Calculated properties

ThSi2-type YSi2 (I41/amd) by DFT (r2SCAN) => density of electronic states g(E) within roughly 0.4 eV on either side of the Fermi level 0.422 states/eV per atom
CsICl6 (R-3m) by r²SCAN+SOC => hole effective mass mh* harmonically averaged over directions 1.164 m₀
Cd5Hg3S4Se4 (R3m) by DFT (PBEsol) => cell parameter a 4.220 Å, cell length c 82.85 Å
In2PAs (R3m) by DFT (r2SCAN) => cell parameter a 4.247 Å, cell length c 83.26 Å
K2TlVSe4 (I-42m) by DFT (PBEsol) => me* 1.14 m₀
(010) Sn6AsTe3S2 surface (C2/m), 19.1 Å thick layer by DFT (PBEsol) => γ_surf 0.30 J m-2
Au9Sn (C2/m) by SevenNet-l3i5 (machine-learned potential) => volume 18.8 A^3/atom
Zr3Au (P4/mmm), (110) surface, 9.0 Å film by HISS+SOC (remark: doubtful: it includes the strain energy of another functional's geometry) => γ_surf 1.71 J m-2